{"formula": "bare TiN(100)", "case": "MoOF4 adsorbed on a full inhibitor layer of aniline (bound by aniline → C6H6N* + ½ H2; 4.5 per nm²), 1.78 nm² cell", "xc": "r2SCAN+rVV10", "remark": "not checked against measurements; the adsorbed precursor is ionized, so this holds only at about one per cell", "molecular adsorption energy (negative if bound) [eV]": -0.88}
{"formula": "clean Mo(110)", "case": "(diisopropylamino)silane adsorbed on a full inhibitor layer of aniline (bound by aniline → C6H6N* + ½ H2; 2.6 per nm²), less one molecule per cell,, 1.54 nm² cell", "xc": "rev-vdW-DF2//r2SCAN+rVV10", "remark": "not checked against measurements", "molecular adsorption energy (negative if bound) [eV]": -3.15}
{"formula": "amorphous Si2N2O substrate exposing 1.7 NH2, 3.4 OH and 3.4 NH sites per square nanometer", "case": "(dimethylamino)trimethylsilane adsorbed, 1.18 nm² cell", "xc": "rev-vdW-DF2//r2SCAN+rVV10", "remark": "not checked against measurements; one patch of a glass that a learned potential made; the slab has a lower form", "molecular adsorption energy (negative if bound) [eV]": -0.72}
{"formula": "a-SiO2 with a surface OH coverage of 4.1 per nm²", "case": "isopropoxodimethylaluminium adsorbed on a full inhibitor layer of (dimethylamino)trimethylsilane (bound by SiMe3(NMe2) + H* → SiC3H9* + C2H7N; 2.8 per nm²), less one molecule per cell,, 1.45 nm² cell", "xc": "ωB97M-V//r2SCAN+rVV10", "remark": "not checked against measurements; one patch of a glass that a learned potential made; the slab has a lower form", "molecular adsorption energy (negative if bound) [eV]": -1.15}
{"formula": "clean W(110)", "case": "(cyclopentadienyl)tris(dimethylamido)hafnium adsorbed on a full inhibitor layer of methanesulfonic acid (bound by MeSO3H → CH3SO3* + ½ H2; 6.1 per nm²), less one molecule per cell,, 1.48 nm² cell", "xc": "optB88-vdW//r2SCAN+rVV10", "remark": "not checked against measurements", "molecular adsorption energy (negative if bound) [eV]": -1.04}
{"formula": "bare Ru(0001)", "case": "(2,4-dimethylpentadienyl)(ethylcyclopentadienyl)ruthenium adsorbed on a full inhibitor layer of (dimethylamino)trimethylsilane (bound by SiMe3(NMe2) → SiC5H14N* + ½ H2; 1.9 per nm²), 1.57 nm² cell", "xc": "r2SCAN+rVV10", "remark": "not checked against measurements", "molecular adsorption energy (negative if bound) [eV]": -0.70}
{"formula": "clean Co(0001)", "case": "bis(ethylcyclopentadienyl)ruthenium adsorbed, 0.84 nm² cell", "xc": "r2SCAN+rVV10", "remark": "a lower, reacted state exists; crowded by its periodic images", "molecular adsorption energy (negative if bound) [eV]": -1.30}
{"formula": "Cu2O(100) surface bearing 5.6 bridging OH groups per nm², representing the native oxide of copper", "case": "MoCl5 adsorbed on a full inhibitor layer of (dimethylamino)trimethylsilane (bound by SiMe3(NMe2) + H* → SiC3H9* + C2H7N; 2.8 per nm²), 1.43 nm² cell", "xc": "HSE06-D3(BJ)//r2SCAN+rVV10", "remark": "not checked against measurements; its electronic state is in doubt; the adsorbed precursor is ionized, so this holds only at about one per cell", "molecular adsorption energy (negative if bound) [eV]": -0.79}
{"formula": "amorphous Si3N4 with 4.3 NH2 and 4.3 NH per nm²", "case": "(1-ethyl-1,4-cyclohexadiene)(ethylbenzene)ruthenium adsorbed on a full inhibitor layer of acetic acid (bound by AcOH + NH2* → C2H3O2* + NH3; 4.3 per nm²), 1.16 nm² cell", "xc": "r2SCAN+rVV10", "remark": "not checked against measurements; crowded by its periodic images; one patch of a glass that a learned potential made; the slab has a lower form", "molecular adsorption energy (negative if bound) [eV]": -0.97}
{"formula": "a-HfO2 with a surface OH coverage of 6.7 per nm²", "case": "bis(ethylcyclopentadienyl)ruthenium adsorbed on a full inhibitor layer of butanethiol (bound by BuSH + OH* → C4H9S* + H2O; 3.3 per nm²), less one molecule per cell,, 1.19 nm² cell", "xc": "optB88-vdW//r2SCAN+rVV10", "remark": "not checked against measurements; one patch of a glass that a learned potential made", "molecular adsorption energy (negative if bound) [eV]": -1.34}
{"formula": "amorphous Al2O3 with 7.2 OH per nm²", "case": "WCl5 adsorbed, 1.11 nm² cell", "xc": "rev-vdW-DF2//r2SCAN+rVV10", "remark": "not checked against measurements; includes a surface proton's move; one patch of a glass that a learned potential made; the adsorbed molecule has a nearly broken bond; the slab has a lower form", "molecular adsorption energy (negative if bound) [eV]": -1.96}
{"formula": "AlN(0001), with NH2 on three in four of the top Al atoms and NH3 on the rest", "case": "(cyclopentadienyl)trimethoxohafnium adsorbed, 1.00 nm² cell", "xc": "optB88-vdW//r2SCAN+rVV10", "remark": "not checked against measurements; the polar slab has an unscreened field", "molecular adsorption energy (negative if bound) [eV]": -0.92}
{"formula": "bare C54-TiSi2(001)", "case": "MoO2Cl2 adsorbed, 1.57 nm² cell", "xc": "RPBE//r2SCAN+rVV10", "remark": "not checked against measurements; the slab has a lower form", "molecular adsorption energy (negative if bound) [eV]": -3.48}
{"formula": "a-TiO2 with a surface OH coverage of 4.1 per nm²", "case": "H2 adsorbed on a full inhibitor layer of bis(dimethylamino)dimethylsilane (bound by SiMe2(NMe2)2 + H* → SiC4H12N* + C2H7N; 2.0 per nm²), 1.46 nm² cell", "xc": "r2SCAN+rVV10", "remark": "this method missed its lab check on layers' densities and losses; one patch of a glass that a learned potential made", "molecular adsorption energy (negative if bound) [eV]": -0.08}
{"formula": "H-capped silicon (100)-(2×1) surface, one H on each atom of the dimers", "case": "Ge2H6 adsorbed, 1.18 nm² cell", "xc": "r2SCAN+rVV10", "remark": "not checked against measurements", "molecular adsorption energy (negative if bound) [eV]": -0.35}
{"formula": "clean Cu(111)", "case": "CF3C2H4SH adsorbed, 0.88 nm² cell", "xc": "r2SCAN+rVV10", "molecular adsorption energy (negative if bound) [eV]": -0.97}
{"formula": "native cobalt oxide, modelled as wurtzite CoO(0001) with 5.7 bridging OH/nm²", "case": "tetrakis(dimethylamido)hafnium adsorbed on a full inhibitor layer of acetylacetone (enol) (bound by Hacac + OH* → C5H7O2* + H2O; 2.8 per nm²), 1.40 nm² cell", "xc": "HSE06-D3(BJ)//r2SCAN+rVV10", "remark": "not checked against measurements", "molecular adsorption energy (negative if bound) [eV]": -0.70}
{"formula": "a-Ta2O5 with a surface OH coverage of 4.7 per nm²", "case": "bis(ethylcyclopentadienyl)ruthenium adsorbed on a full inhibitor layer of aniline (bound by aniline + OH* → C6H6N* + H2O; 3.9 per nm²), less one molecule per cell,, 1.27 nm² cell", "xc": "HSE06-D3(BJ)//r2SCAN+rVV10", "remark": "not checked against measurements; crowded by its periodic images; one patch of a glass that a learned potential made; the slab has a lower form", "molecular adsorption energy (negative if bound) [eV]": -0.80}